Computed values

Within revPBE, PbSrTi2O6 [No. 38] (remark: doubtful) is found to have a conduction-band effective mass of 1.00 m0.

Within TPSS, Cs2ZrBr3I3 [No. 160] (remark: doubtful) is found to have a conduction-band effective mass of 1.53 m0.

Within PBEsol, Ag2Ta4O11 [No. 167] is found to have a conduction-band effective mass of 0.47 m0.

Within PBEsol, InAl2Sb2As [No. 156] (remark: doubtful: the gap is so narrow that the bands may be inverted) is found to have a conduction-band effective mass of 0.03 m0.